DFT results

hydroxylated α-Al₂O₃(0001) termination with 15.3 μ-OH/nm², surface O atom (bonded to H and 2 Al, and to Zr of the adsorbate; donating 2 H bonds to O; level with the adsorbate-free surface's top heavy atom; one of 3 alike) beside intact adsorbed ZrF4, θ = 0.73 nm⁻² / r²SCAN+rVV10 / O–H bond length: 0.98 Å / minimum O–Al bond length: 1.85 Å / longest O-Al bond distance: 1.98 Å / O(surface)-Zr(adsorbate) bond distance: 2.38 Å / shortest donated H···O hydrogen-bond length: 2.03 Å